Simulation summary

At the ωB97X-D3(BJ) level, the gas-phase protolysis Nb(CH3O)5 + HCl → Nb(CH3O)4Cl + CH3OH shows a newly formed Nb–Cl bond distance in product 1 of 2.39 Å, a Mayer bond order of the first product's new niobium–chlorine bond of 0.84, a Hirshfeld atomic charge of niobium in product 1 of 0.94 e, a d(H–O) of the new bond in the second product of 0.96 Å and a second-product Mayer bond order for the newly created H–O bond of 0.98.
According to ωB97X-D3(BJ), the TS for the homogeneous vapor-phase exchange of ligands that converts NbCl5 and GeH4 into NbHCl4 and GeH3Cl (via the spin-singlet route) has an interatomic distance R(Nb-Cl) of the cleaving bond of 2.55 Å, a Nb-Cl Mayer bond order (breaking bond) of 0.64, an interatomic distance R(Ge-H) of the cleaving bond of 1.81 Å, a Ge-H Mayer bond order (breaking bond) of 0.30, a Nb-H distance (forming bond) of 1.80 Å and a Mayer bond order of the incipient Nb···H bond of 0.60.